Q: What does r²SCAN+rVV10 give for the ligand transfer F* + BCl3 → Cl* + BFCl2, which hands Cl to a top Sn atom (originally bonded to 6 F; already with 2 Cl in place of as many F) on SnF4(001) (1.65 nm² cell) (remark: not checked against measurements; includes a rearrangement after desorption; the product has a lower form)?
A: The desorption energy (E$_{des}$) of the gas-phase product is -0.01 eV.

Q: What does RPBE//r²SCAN+rVV10 give for the etch step (*O)2SiF2 + HF(g) + NH3(g) → (*O)SiF3 + *OH + NH3(g) (HF breaking the Si-O back bond, with NH3 as the proton's relay; once the site has reacted with 1 HF) on OH-terminated a-SiO$_2$, 4.1 OH/nm² (at a site where one Si atom starts bonded to F at 1.57, F at 1.57, O at 1.61, O at 1.61 Å, 1.45 nm² cell) (remark: not checked against measurements; a better way to the gas may need less; one patch of a glass that a learned potential made; one site of one small amorphous model; the surface is metastable, as it has a lower form)?
A: The desorption energy (E$_{des}$) of the gas-phase product is 0.29 eV.

Task: estimate the RPBE//r²SCAN+rVV10 result for the etch step (*Si)(*SiH)2SiH + Br(g) → (*Si)(*SiH)2Si• + HBr(g) (Br• taking H) on Si(110), with one H on each top Si atom (1.25 nm² cell) (remark: not checked against measurements).
Answer: desorption energy of the gas-phase product 0.04 eV

Q: What does r²SCAN+rVV10 give for the ligand transfer Cl* + HBr → Br* + HCl, which hands Br to a top Ni atom (originally bonded to 5 Cl) on (10$\bar{1}$4) NiCl$_2$ surface (1.44 nm² cell) (remark: not checked against measurements; includes a rearrangement after desorption)?
A: The desorption energy (E$_{des}$) of the gas-phase product is -0.93 eV.